Calculated properties

Calculations on Zr3CdN4 [I4/mmm] with HSE06 yield a DOS near EF (about ±0.2 eV) of 0.215 states/eV per atom. With HSE06, we obtain for CdScLaZn [I-4m2] (keeping the MgLaScCd lattice) a DOS near EF (about ±0.2 eV) of 0.844 states/eV per atom and an average Fermi velocity of 3.801 10⁵ m/s.